An O atom (bonded to 2 In and 2 Zn; 3.92 Å from the defect) at an O vacancy (charge +2; the missing O was bonded to 1 In, 2 Ga and 1 Zn; nearest metals Ga at 1.9 Å, Ga at 2.0 Å, Zn at 2.1 Å, In at 2.5 Å and Zn at 3.7 Å) in low-density amorphous structure of InGaZnO4 at 5.24 grams per cubic centimetre was studied in DFT (r2SCAN) (remark: not checked against measurements; a learned potential made the glass; includes a lasting rearrangement of the glass; without the cell's charged background, about 0.2 eV higher per unit of positive charge; with the core hole its sign may differ), where its initial-state chemical shift of the O 1s binding energy from its mean in the defect-free film equals -0.14 eV and its initial-state O 1s core-level binding energy shift relative to the same atom in the defect-free structure equals 0.16 eV.